bare Ru(0001), gain peak (mostly the umbrella of CH3 bonded to Si) in the infrared difference spectrum (after less before, reacting groups only, field normal to the surface, 20 cm-1 line width) of the step SiHMe3 → SiMe3* + H*, 1.0 nm² cell / r2SCAN+rVV10 (remark: not checked against measurements; the product may have lower forms) / integrated absorption intensity A gained per cell, as for one IR line of equal height 1.7 km/mol
β-Si3N4(0001) with 6.0 NH2 and 6.0 NH per nm², band of the antisymmetric N-H stretch of hydrogen-bonded NH2 bonded to Hf and Si (one mode per cell) at the reacting site after the step N-H* + HfCl4 → N-HfCl3* + HCl, 1.5 nm² cell / PBEsol (remark: the product may have lower forms) / average length of the stretching bonds 1.034 angstrom
(100) LiF, ligand transfer F* + Si(CH3)3(OCH3) → OCH3* + SiF(CH3)3, which hands OCH3 to a top Li atom (originally bonded to 5 F), cell area 1.18 nm² / RPBE//r2SCAN+rVV10 (remark: r2SCAN+rVV10 missed its lab check on barriers; a lower path may exist; a surface atom is also pulled from its site; the product has a lower form) / effective activation energy E<sub>a</sub>,eff (largest uphill climb from any state to a later one, desorption included) 2.47 eV
BP (F-43m) with 3.12% of the P atoms replaced by S (1.3×10²¹ cm⁻³), non-SOC calculation, ordered array of neutral impurities, host at its undoped r2SCAN lattice constants / r2SCAN (remark: not checked against measurements) / height of the Fermi level above the conduction band bottom for rigid-band doping of the pure crystal to the same free-electron density 0.304 eV / rigid-band density of states at the Fermi level of the undoped host at the same electron concentration 6.9e+21 per eV per cm³
rutile GeO<sub>2</sub> (P42/mnm) containing 1.5×10²¹ cm⁻³ substitutional Nb on Ge sites (4.17% site fraction), non-SOC calculation, ordered array of neutral impurities, host at its undoped r2SCAN lattice constants / LAK on r2SCAN geometries (remark: not checked against measurements) / doped-to-undoped conduction band velocity ratio at the filling level for one electron per dopant, corrected for supercell band folding 0.90 / spectral weight of the unfolded conduction band at the level corresponding to one electron per dopant 87 % / Nb character of the conduction band at the Fermi level corresponding to one electron per dopant 4.0 % / conduction-band character from the original atom on the dopant site before substitution, at the one-electron-per-dopant Fermi level 2.4 %
a-In–Ga–Zn–O with cation ratio In:Ga:Zn = 1:3:2, Ga atom (bonded to 4 O; 2.31 Å from the defect) at interstitial H (charge -1; as a hydroxyl; nearest metals Ga at 2.3 Å, Zn at 2.5 Å, Zn at 3.0 Å, In at 3.2 Å and Zn at 3.4 Å) / HSE06 on r2SCAN geometries (remark: such values missed their lab check; a learned potential made the glass; metals trap two of the electrons, and in HSE06 such forms are almost never as stable as charge +1) / gallium-71 quadrupolar coupling C_Q 6.4 MHz
the reaction Ni(acac)* → Ni* + acac* on Ni/Si-terminated NiSi(010) (axes b < a < c), acac: acetylacetonate / RPBE//rev-vdW-DF2 (remark: this method puts whole depositions too far uphill) / reaction energy with each species adsorbed separately -1.31 eV
(110) MgF<sub>2</sub>, reaction Mg(THF)* + 2 F* → Mg vacancy + MgF2(THF)(g) at a top Mg atom (originally bonded to 5 F), cell area 1.58 nm² / r2SCAN+rVV10 (remark: not checked against measurements) / desorption energy of the volatile etch product 6.31 eV